Computed values

Crystal; Symmetry; System; Method; Remark; Electron effective mass [mₑ]
monoclinic AlInSc₂N₄; #12; uniaxial strain ε = +1.6% along [100]; DFT (PBEsol); doubtful; 0.61